low-density a-InGaZnO$_{4}$ model with ρ = 4.75 g·cm⁻³, O atom (neighbours Ga at 1.89 Å (which has 4 O), In at 2.10 Å (5 O), In at 2.11 Å (4 O); 3.02 Å from the defect) at an O vacancy (charge +1; the missing O was bonded to 1 In and 2 Ga; nearest metals In at 1.8 Å, Ga at 1.8 Å, Ga at 2.8 Å, Ga at 3.2 Å and Zn at 3.6 Å) / r2SCAN (remark: a learned potential made the glass; this form is never the stable one in HSE06) / s-orbital spin population in the atom's PAW sphere: 0.009 electrons / p-orbital spin population in the atom's PAW sphere: 0.053 electrons